First-principles data

| crystal | symmetry | system | theory | remark | result |
|---|---|---|---|---|---|
| HfO2 | Pca21 | interstitial O, net spin 0 μB at charge 0 and 1 μB at charge -1 | r²SCAN | a lower electronic state was found; one charge is never the lowest (negative U); from an extrapolated curve; such barriers missed their lab check, and real ones can be far lower | ΔEb for electron capture, q = 0 (classical, from potential energy curves along the configuration coordinate) 0.02 eV; Marcus activation energy for electron capture by the defect in charge state 0 0.00 eV; Marcus barrier for valence-band hole capture by the -1 charge state 0.09 eV |
| tetragonal HfSiO4 | I41/amd | N_O, net spin 0 μB at charge +1 and 1 μB at charge 0 | DD-r2SCAN | one charge is never the lowest (negative U); the same atoms are lower as another defect; the spin is unsure; a lower electronic state was found; one vibration describes it poorly; from an extrapolated curve; such barriers missed their lab check, and real ones can be far lower | ΔEb for electron capture, q = +1 (classical, from potential energy curves along the configuration coordinate) 0.29 eV |
| diamond cubic Si | Fd-3m | Pt_Si-S_Si pair, net spin 1 μB at charge +1 and 2 μB at charge 0 | HSE | the spin is unsure; the carrier changes its orbital on the way; from an extrapolated curve; such barriers missed their lab check, and real ones can be far lower | ΔEb for hole capture, q = 0 (classical, from potential energy curves along the configuration coordinate) 0.65 eV |
| hexagonal La2O3 | - | O_i, net spin 0 μB at charge 0 and 1 μB at charge -1, in a metastable form at charge 0 | HISS | a lower electronic state was found; one charge is never the lowest (negative U); one vibration describes it poorly; the host also self-traps holes; such barriers missed their lab check, and real ones can be far lower | ΔEb for hole capture, q = -1 (classical, from potential energy curves along the configuration coordinate) 0.19 eV |
| bixbyite In2O3 | Ia-3 | Hf on In's site next to a vacancy of O, on the In site with 6 O neighbours at a mean 2.19 Å, net spin 1 μB at charge +2 and 0 μB at charge +1 | HSE | the pair isn't bound at some charges; from an extrapolated curve; such barriers missed their lab check, and real ones can be far lower | ΔEb for electron capture, q = +2 (classical, from potential energy curves along the configuration coordinate) 0.05 eV; Marcus activation energy for electron capture by the defect in charge state +2 0.07 eV |
| zinc-blende ZnSe | F-43m | P on Se's site, net spin 0 μB at charge +1 and 1 μB at charge 0 | HSE | one vibration describes it poorly; from an extrapolated curve; such barriers missed their lab check, and real ones can be far lower | ΔEb for hole capture, q = 0 (classical, from potential energy curves along the configuration coordinate) 0.41 eV |
| baddeleyite (ZrO2) | - | Ba_Zr, net spin 1 μB at charge +1 and 0 μB at charge 0 | DD-r2SCAN | the same atoms are lower as another defect; from an extrapolated curve; such barriers missed their lab check, and real ones can be far lower | ΔEb for electron capture, q = +1 (classical, from potential energy curves along the configuration coordinate) 1.97 eV; Marcus activation energy for electron capture by the defect in charge state +1 2.30 eV |
| rutile (TiO2) | - | Mg_Ti, net spin 0 μB at charge 0 and 1 μB at charge -1, in a metastable form at charge -1 | DD-r2SCAN | the same atoms are lower as another defect; one charge is never the lowest (negative U); depends on the cell's size; the host also self-traps holes; such barriers missed their lab check, and real ones can be far lower | ΔEb for hole capture, q = -1 (classical, from potential energy curves along the configuration coordinate) 1.32 eV |
| 4H-SiC | - | P_C-H_i pair, on the hexagonal site of C, net spin 0 μB at charge +2 and 1 μB at charge +1, in a metastable form at charge +2 | DD-r2SCAN | one charge is never the lowest (negative U); the pair isn't bound at some charges; one vibration describes it poorly; from an extrapolated curve; such barriers missed their lab check, and real ones can be far lower | ΔEb for electron capture, q = +2 (classical, from potential energy curves along the configuration coordinate) 0.00 eV; Marcus activation energy for electron capture by the defect in charge state +2 0.00 eV; Marcus barrier for valence-band hole capture by the +1 charge state 0.00 eV |
| wurtzite AlN | P63mc | Re on Al's site, net spin 1 μB at charge -1 and 0 μB at charge -2, in a metastable form at charge -1 | HISS | a lower electronic state was found; such barriers missed their lab check, and real ones can be far lower | ΔEb for electron capture, q = -1 (classical, from potential energy curves along the configuration coordinate) 0.04 eV; Marcus activation energy for electron capture by the defect in charge state -1 0.05 eV |
| HfZrO4 | Pc | Sr on Hf's site, net spin 1 μB at charge -1 and 0 μB at charge -2 | r²SCAN | one charge is never the lowest (negative U); the host also self-traps holes; from an extrapolated curve; such barriers missed their lab check, and real ones can be far lower | ΔEb for hole capture, q = -2 (classical, from potential energy curves along the configuration coordinate) 0.09 eV; Marcus barrier for valence-band hole capture by the -2 charge state 0.13 eV |
| Ge-I | - | S_Ge-V_Ge pair, net spin 0 μB at charge 0 and 1 μB at charge -1 | HISS | the spin is unsure; from an extrapolated curve; such barriers missed their lab check, and real ones can be far lower | ΔEb for electron capture, q = 0 (classical, from potential energy curves along the configuration coordinate) 0.56 eV |
| α-quartz SiO2 | P3221 | As_Si-C_O pair, net spin 2 μB at charge +3 and 1 μB at charge +2, in a metastable form at charge +2 | DD-r2SCAN | it has rearranged away from the named sites; one charge is never the lowest (negative U); the same atoms are lower as another defect; the spin is unsure; the pair isn't bound at some charges; an unsure charge correction; such barriers missed their lab check, and real ones can be far lower | ΔEb for hole capture, q = +2 (classical, from potential energy curves along the configuration coordinate) 0.28 eV; Marcus barrier for valence-band hole capture by the +2 charge state 0.12 eV |
| rutile GeO2 | P42/mnm | Zn_Ge, net spin 1 μB at charge -1 and 0 μB at charge -2 | HSE | from an extrapolated curve; such barriers missed their lab check, and real ones can be far lower | ΔEb for hole capture, q = -2 (classical, from potential energy curves along the configuration coordinate) 0.04 eV |
| zinc-blende AlAs | F-43m | Cr on Al's site, net spin 2 μB at charge +1 and 3 μB at charge 0 | HISS | may be a broken-symmetry spin state; from an extrapolated curve; such barriers missed their lab check, and real ones can be far lower | ΔEb for hole capture, q = 0 (classical, from potential energy curves along the configuration coordinate) 0.03 eV |
| alpha-Al2O3 | - | Ag_i, net spin 0 μB at charge +1 and 1 μB at charge 0 | HSE | the same atoms are lower as another defect; one charge is never the lowest (negative U); from an extrapolated curve; such barriers missed their lab check, and real ones can be far lower | ΔEb for electron capture, q = +1 (classical, from potential energy curves along the configuration coordinate) 0.05 eV; Marcus activation energy for electron capture by the defect in charge state +1 0.04 eV |
| wurtzite GaN | P63mc | O on N's site next to interstitial H, net spin 0 μB at charge +2 and 1 μB at charge +1, in a metastable form at charge +2 | DD-r2SCAN | one charge is never the lowest (negative U); the pair isn't bound at some charges; from an extrapolated curve; such barriers missed their lab check, and real ones can be far lower | ΔEb for electron capture, q = +2 (classical, from potential energy curves along the configuration coordinate) 0.05 eV; Marcus activation energy for electron capture by the defect in charge state +2 0.06 eV; Marcus barrier for valence-band hole capture by the +1 charge state 0.88 eV |
| β-Ga2O3 | C2/m | Ca_Ga-V_Ga pair, on the Ga site with 4 O neighbours at a mean 1.84 Å and the Ga site with 6 O neighbours at a mean 2.00 Å, net spin 1 μB at charge -1 and 0 μB at charge -2 | HSE | one charge is never the lowest (negative U); the carrier changes its orbital on the way; such barriers missed their lab check, and real ones can be far lower | ΔEb for electron capture, q = -1 (classical, from potential energy curves along the configuration coordinate) 0.00 eV; Marcus activation energy for electron capture by the defect in charge state -1 0.00 eV |
| zinc-blende CdTe | - | As_Te, net spin 1 μB at charge 0 and 0 μB at charge -1 | HISS | one charge is never the lowest (negative U); such barriers missed their lab check, and real ones can be far lower | ΔEb for electron capture, q = 0 (classical, from potential energy curves along the configuration coordinate) 0.29 eV |
| cubic MgO | Fm-3m | Nb_Mg, net spin 2 μB at charge +1 and 3 μB at charge 0 | r²SCAN | the carrier changes its orbital on the way; such barriers missed their lab check, and real ones can be far lower | ΔEb for electron capture, q = +1 (classical, from potential energy curves along the configuration coordinate) 0.07 eV; Marcus activation energy for electron capture by the defect in charge state +1 0.08 eV; Marcus barrier for valence-band hole capture by the 0 charge state 1.46 eV |
| zinc-blende InP | - | In_i, net spin 1 μB at charge +2 and 0 μB at charge +1 | HISS | such barriers missed their lab check, and real ones can be far lower | ΔEb for electron capture, q = +2 (classical, from potential energy curves along the configuration coordinate) 0.48 eV; Marcus activation energy for electron capture by the defect in charge state +2 0.25 eV; ΔEb for hole capture, q = +1 (classical, from potential energy curves along the configuration coordinate) 0.72 eV; Marcus barrier for valence-band hole capture by the +1 charge state 0.84 eV |
| diamond (C) | - | Cl_C, net spin 3 μB at charge 0 and 2 μB at charge -1 | HSE | the spin is unsure; from an extrapolated curve; such barriers missed their lab check, and real ones can be far lower | ΔEb for electron capture, q = 0 (classical, from potential energy curves along the configuration coordinate) 0.41 eV |
| hexagonal BN | - | H_i, net spin 0 μB at charge +1 and 1 μB at charge 0 | HSE | one charge is never the lowest (negative U); the carrier changes its orbital on the way; such barriers missed their lab check, and real ones can be far lower | ΔEb for hole capture, q = 0 (classical, from potential energy curves along the configuration coordinate) 0.16 eV |
| cubic Sc2O3 | - | V_Sc, on the Sc site with 6 O neighbours at a mean 2.12 Å, net spin 0 μB at charge +1 and 1 μB at charge 0 | HISS | the spin is unsure; may be a broken-symmetry spin state; from an extrapolated curve; such barriers missed their lab check, and real ones can be far lower | ΔEb for hole capture, q = 0 (classical, from potential energy curves along the configuration coordinate) 0.00 eV |